Cl2Cu2P2Sn (Fmm2) (+2.4% strain applied along the [001] axis) was studied in PBE+D3(BJ), where its near-Fermi-level density of states (DOS, window half-width ≈ 0.2 eV) equals 0.329 states/eV per atom, its energy difference ΔE with respect to the unstrained lattice equals 0.357 meV per atom and its uniaxial stress (+ tensile, − compressive) equals 0.314 GPa.

InGaS2 (I4/mcm) (started as I4/mcm) was studied in rev-vdW-DF2, where its atomic volume equals 23.1 Å³/atom.

Within DFT-PBEsol, MnO4Ru (Pmmm) (biaxial ε∥ = -3%, (001) plane) is found to have a lattice parameter a of 2.885 Å, a lattice constant b of 6.074 Å, a c of 6.397 Å, a calculated density of 6.516 g/cm³, an avg. NN distance rNN of 1.862 Å and a shortest center-to-vertex distance in the Ru coordination polyhedron of 1.878 Å.

AsIrSc (P-62m) was studied in PET-MAD-S 1.6 (machine-learned potential), where its C44 equals 56.48 GPa, its Poisson's ratio (Hill) equals 0.316, its longitudinal sound velocity vl (polycrystalline) equals 4.792 km s⁻¹, its speed of sound (shear waves, polycrystal) equals 2.487 km s⁻¹ and its elastic-constant Debye temperature TD equals 326.2 K.

Li2InAl (Fm-3m) was studied in DFT-PBEsol, where its lowest optical phonon frequency at Γ (imaginary shown as negative) equals 143.2 cm-1.

Within DFT-PBE, Al2C2Mo3Ti (P3m1) (+2% strain applied along the [0001] axis) (remark: doubtful: the k-mesh, or the interpolation on it, may be too coarse) is found to have a near-Fermi-level density of states (DOS, window half-width ≈ 0.2 eV) of 0.405 states/eV per atom.

Within DFT (r2SCAN), 19H-silicon carbide (biaxial ε∥ = +0.75%, (11-20) plane) is found to have an energy difference ΔE with respect to the unstrained lattice of 2.024 meV per atom and a mean biaxial stress (tension positive) of 4.247 GPa.

TiTaN (Cmmm) was studied in DFT-PBE, where its distance from tantalum to the furthest atom in its first coordination sphere equals 2.169 Å.

AgCu2Sb (P3m1) was studied in DFT (r2SCAN), where its near-Fermi-level density of states (DOS, window half-width ≈ 0.4 eV) equals 0.357 states/eV per atom.

famatinite-type AsCu3Se4 was studied in RPBE, where its near-Fermi-level density of states (DOS, window half-width ≈ 0.2 eV) equals 0.324 states/eV per atom.

Within DFT (LDA), rock-salt hafnium mononitride is found to have a near-Fermi-level density of states (DOS, window half-width ≈ 0.2 eV) of 0.309 states/eV per atom and a ⟨vF⟩ of 10.81 10⁵ m/s.

Al5P3As2 (R3m) (-1% uniaxial strain along [0001]) was studied in MACE-MPA-0 (machine-learned potential), where its lowest optical phonon frequency at Γ (imaginary shown as negative) equals 62.79 cm-1.